Computed values

Within r2SCAN+U, monoclinic RbCrReO6 (#5) is found to have a magnetisation of 0.17 T.